Simulation summary

strontium lutetium indium telluride (Sr₂LuInTe₄) (P2/m, no. 10) / DFT (r2SCAN) / shortest center-to-vertex distance in the In coordination polyhedron 3.263 Å / longest In–neighbour distance in the first coordination sphere 3.304 Å
In5BP6 (C2/m) / DFT (PBEsol) / shortest center-to-vertex distance in the In coordination polyhedron 2.592 Å / longest In–neighbour distance in the first coordination sphere 2.835 Å
hafnium indium telluride (Hf₂InTe₄) (P2/m, no. 10) / DFT (r2SCAN) / shortest center-to-vertex distance in the In coordination polyhedron 3.375 Å / longest In–neighbour distance in the first coordination sphere 3.454 Å